Calculated properties

crystal & functional & energy relative to the C2/c phase [meV/atom] \\
\hline
α-cristobalite silicon(IV) oxide & DFT-PBEsol & -19.05 \\